With HSEsol, we obtain for Zr2Ni4ZnAl [No. 164] a density of states within about 0.2 eV of the Fermi level of 0.546 states/eV per atom. With PBEsol+SOC, we obtain for CaCu5Si [P4/mmm] a density of states within about 0.2 eV of the Fermi level of 0.271 states/eV per atom. With HSE, we obtain for Ta5Cr [No. 123] a density of states within about 0.2 eV of the Fermi level of 0.990 states/eV per atom. With r²SCAN, we obtain for BaZn2PtAu [I4mm] a density of states within about 0.2 eV of the Fermi level of 0.411 states/eV per atom, a Drude plasma energy (mean over directions) of 5.151 eV, a Drude plasma energy (in the basal plane) of 5.264 eV, a Drude plasma energy (along c) of 4.917 eV, a resistivity times mean free path, ρλ (mean over directions) of 14.33 10⁻¹⁶ Ω m² and a resistivity times mean free path, ρλ (in the basal plane) of 13.78 10⁻¹⁶ Ω m². Calculations on La3Al4Ge2 [No. 189] with LAK yield a density of states within about 0.2 eV of the Fermi level of 0.297 states/eV per atom. With r2SCAN+SOC, we obtain for Ta2Au2In [No. 139] (cell parameters taken from Ta2Rh2In) a density of states within about 0.2 eV of the Fermi level of 0.930 states/eV per atom. With r²SCAN, we obtain for LaSc3S4 [No. 221] ((001) plane strained biaxially by +1.5%, remaining dimensions unchanged) a density of states within about 0.2 eV of the Fermi level of 0.606 states/eV per atom, an energy relative to the unstrained cell of 6.929 meV/atom and a mean in-plane stress, positive in tension of 3.455 GPa. Calculations on Ca2ScS3 [No. 164] with HSE yield a density of states within about 0.2 eV of the Fermi level of 0.242 states/eV per atom. With GGA-PBEsol, we obtain for NbF2Cl2 [No. 13] (under 4.5 GPa pressure) a density of states within about 0.2 eV of the Fermi level of 0.948 states/eV per atom. With vdW-DF3-opt2, we obtain for MnP-type WP [Pnma] (+4.5% biaxial strain in the (001) plane, other dimensions held) a density of states within about 0.2 eV of the Fermi level of 0.532 states/eV per atom, an energy relative to the unstrained cell of 71.33 meV/atom and a mean in-plane stress, positive in tension of 16.09 GPa. With optB88-vdW, we obtain for NbZrGe2As2 [No. 99] a density of states within about 0.2 eV of the Fermi level of 0.292 states/eV per atom. In experiments on unstrained Ag (Fm-3m), the plasma energy is 9.01 eV, the plasma energy is 9 eV (approximate, Drude plasma energy) and the plasma energy is 9.17 eV (Drude fit to measured dielectric function). With optB86b-vdW, we obtain for Ag (silver) (-1.5% isotropic strain within the (111) plane) a density of states within about 0.2 eV of the Fermi level of 0.262 states/eV per atom, a mean Fermi velocity of 14.25 10⁵ m/s, a Drude plasma energy (mean over directions) of 9.202 eV, a Drude plasma energy (in the basal plane) of 9.232 eV, a Drude plasma energy (along c) of 9.142 eV and a resistivity times mean free path, ρλ (mean over directions) of 8.405 10⁻¹⁶ Ω m². Calculations on δ-AuSn (+1% strain along the [11-20] axis, no transverse cell relaxation) with SOGGA yield a density of states within about 0.2 eV of the Fermi level of 0.320 states/eV per atom, a mean Fermi velocity of 11.31 10⁵ m/s, an energy relative to the unstrained cell of 0.674 meV/atom and a uniaxial stress, positive in tension of 1.100 GPa. Calculations on BaAu3Si [No. 160] with OFR2 yield a density of states within about 0.2 eV of the Fermi level of 0.307 states/eV per atom and an energy relative to the I4mm structure of -12.51 meV/atom. With optPBE-vdW, we obtain for Mg2Cu3Sb [P-3m1] a density of states within about 0.2 eV of the Fermi level of 0.290 states/eV per atom. With WC, we obtain for Pt7Ni [No. 225] a density of states within about 0.2 eV of the Fermi level of 1.712 states/eV per atom, a spin polarisation near the Fermi level of -25.68 % and a largest spin moment on one atom of 0.911 μB. Calculations on Ru5Cu3 [No. 38] with GGA-PBEsol yield a density of states within about 0.2 eV of the Fermi level of 1.117 states/eV per atom, a shear modulus (Hill average) of 86.51 GPa, a Young's modulus (Hill average) of 233.7 GPa, a Poisson's ratio (Hill average) of 0.351, a longitudinal speed of sound in a polycrystal of 5.763 km/s and a transverse speed of sound in a polycrystal of 2.764 km/s. With HSE, we obtain for Ti2HfZn [No. 139] a density of states within about 0.2 eV of the Fermi level of 0.764 states/eV per atom and a mean Fermi velocity of 2.567 10⁵ m/s. Calculations on InSnSb [No. 156] with HSEsol yield a density of states within about 0.2 eV of the Fermi level of 0.336 states/eV per atom, a mean Fermi velocity of 10.27 10⁵ m/s, a shear modulus (Hill average) of 26.70 GPa, a Young's modulus (Hill average) of 66.60 GPa, an elastic constant C11 of 82.94 GPa and an elastic constant C12 of 16.53 GPa. With GGA-PBEsol, we obtain for In5N2PAs2 [No. 160] a density of states within about 0.2 eV of the Fermi level of 0.087 states/eV per atom. With HSE, we obtain for Nb3CrMo4 [No. 123] a density of states within about 0.2 eV of the Fermi level of 0.442 states/eV per atom. With rMS-RPBEl, we obtain for HfZrZnIn [No. 139] a density of states within about 0.2 eV of the Fermi level of 0.826 states/eV per atom. With MS-B86bl, we obtain for LaTi2CoPd [No. 107] a density of states within about 0.2 eV of the Fermi level of 0.780 states/eV per atom. Calculations on ScIr2AgB2 [No. 65] with optB86b-vdW yield a density of states within about 0.2 eV of the Fermi level of 0.468 states/eV per atom.